Calculated properties

HSE06 ΔSCF on r2SCAN+rVV10 geometries run on Si(110), with one H on each top Si atom, Xe atom (no bond to the surface) of reacted XeF2 (split into Xe (with no bond to the surface) and 2 × F (on Si)), coverage 0.80 per nm² (remark: its lab check passed, but had no case like this; other products may be lower) finished: Xe 3d5/2 binding energy (referenced to the vacuum level of the adsorbate-free surface, calibrated to one measured line) = 675.04 eV